DFT-r2SCAN run on As₂Ni₅Y [Immm, No. 71] finished: mean Bader basin volume (Y) = 14.6 Å³, mean Bader basin volume (Ni) = 12.6 Å³, mean Bader basin volume (As) = 16.6 Å³
DFT-r2SCAN run on Rh₂ScSi₂ [I4/mmm, No. 139] finished: colour CIELAB (L*) = 80, colour CIELAB (a*) = -4, colour CIELAB (b*) = 15, colour CIELAB (C*) = 15
DFT-r2SCAN run on Mn₃RhSc₂Si₄ [P4̄m2, No. 115] finished: site moments (Sc) = -0.06 μB, site moments (Rh) = -0.09 μB
DFT-r2SCAN run on O₆SbYYb₂ [P2₁/c, No. 14] finished: mean Bader basin volume (Yb) = 14.4 Å³, mean Bader basin volume (Y) = 12.3 Å³, mean Bader basin volume (Sb) = 9.4 Å³, mean Bader basin volume (O) = 13.7 Å³
DFT-HSE06 run on MgS₅Zn₄ [P3m1, No. 156] finished: calculated band gap = 3.45 eV
r2SCAN+rVV10 run on Se₄Sn₂U [Pbam, No. 55] finished: magnetisation = 0.11 T
DFT-r2SCAN run on Li23Sr6 [Fm-3m] finished: shear modulus = 6.4 GPa, Young's modulus = 16.6 GPa, Poisson ratio = 0.29, density = 1.37 g/cm³, hydrostatic bulk modulus = 13.3 GPa, universal anisotropy index = 0.42
DFT-r2SCAN run on LaOSb [C2/m, No. 12] finished: calculated band gap = 0.00 eV